Computed values

## TeSeO4 (Cc), Ti(Se), 1 in every 4 substituted
revTPSS results
remark: doubtful: it includes the strain energy of another functional's geometry
substitution energy: -6.5 eV

## ilmenite-type zinc metagermanate (R-3), Co(Ge), 1 in every 8 substituted
DFT-PBEsol results
net spin moment of the cell: 1 μB
largest spin moment on one atom: 0.671 μB

## full-Heusler AlFeCo2, vanadium-on-Co substitution, 1 in every 16 substituted
DFT-PBEsol results
remark: doubtful
substitution energy: 0.7 eV

## CdPb4Te5 (C2/m)
DFT-PBEsol results
remark: doubtful: it relaxed to a cell whose proportions differ from the given one's by over 8%
mean electron effective mass: 0.13 electron masses

## NbRbS3(010) surface (Cmc2_1), 6.1 Å thick
HSEsol results
ionization potential: 5.2 eV

## NiCoTe4(010) surface (C2/m), 5.7 Å thick
AM05 results
work function: 4.6 eV

## RuW2Se4 (P-1), Br(Se) (site 3 of 4), 1 in every 16 substituted
DFT-r2SCAN results
substitution energy: 0.7 eV

## InIr2Sc4 (R-3m), V(Sc)^0 (10-fold site), 49-atom supercell, referenced to the pure elements
DFT-HSE06 results
remark: doubtful: it includes the strain energy of another functional's geometry
formation energy: 2.4 eV

## NaLiBa2H6 (P4/mmm)
DD-RSH-CAM results
calculated widest gap near the Fermi level: 3.867 eV
calculated gap between filled and empty levels: 3.867 eV

## Pt3Ag5 (P4/mmm)
DFT-PBEsol results
remark: without LO-TO splitting
highest zone-center phonon frequency: 186 cm⁻¹

## Zn2Cu3Mg, slab cut parallel to the (10-10) plane, ~11 Å thick, outermost Cu replaced by Pt
vdW-DF2 results
density of states within about 0.2 eV of the Fermi level: 0.310 states/eV per atom

## TlFrCl3 (R-3), Ga(Tl) (site 1 of 2), 1 in every 6 substituted
DSH results
calculated widest gap near the Fermi level: 2.597 eV
calculated gap between filled and empty levels: 2.597 eV

## V2Hf3Ge3 (P6_3/mcm), Ta(Hf), 1 in every 12 substituted
DFT-HSE06 results
density of states within about 0.4 eV of the Fermi level: 0.411 states/eV per atom

## GaCoRuGe (F-43m), Hg(Ga), 1 in every 8 substituted
r²SCAN+rVV10 results
substitution energy: 2.1 eV

## In12AgMg3 (P4/mmm), Ag(Mg)^0 (site 2 of 2), 32-atom supercell, referenced to the pure elements
PET-OMat-S (machine-learned potential) results
formation energy: 0.4 eV

## NiVGe(001) surface (Pnma), 3.5 Å thick
DFT-r2SCAN results
work function: 4.4 eV